## (2×1)-reconstructed Si(100) surface with each dimer atom capped by a single Cl, etch step (*Si)2(*SiCl)SiCl + H2O(g) → (*Si)2(*SiCl)Si(OH) + HCl(g) (H2O replacing Cl), in-plane cell area of 1.18 nm²
r²SCAN+rVV10 results
remark: its k-points omit Γ, so the gap may be too wide
highest occupied level of the slab (before the step, relative to vacuum): -6.21 eV
lowest unoccupied level of the slab (before the step, relative to vacuum): -4.70 eV
highest occupied level of the slab (after the step, with any gaseous product gone, relative to vacuum): -6.02 eV

## a-SiO2 surface at a coverage of 4.1 Si-CH3 nm⁻², etch step (*O)2Si(CH3)2 + HF(g) + HF(g) → (*O)SiF(CH3)2 + *OH + HF(g) (HF breaking the Si-O back bond, with a second HF as the proton's relay), 1.45 nm² slab cell, reaction at the Si with starting bonds of 1.64 and 1.65 Å to O and 1.84 and 1.85 Å to C, of which the 1.65 Å one is cleaved
r²SCAN+rVV10 results
remark: one patch of a glass that a learned potential made; one site of one small amorphous model
highest occupied level of the slab (before the step, relative to vacuum): -7.25 eV
lowest unoccupied level of the slab (before the step, relative to vacuum): -1.11 eV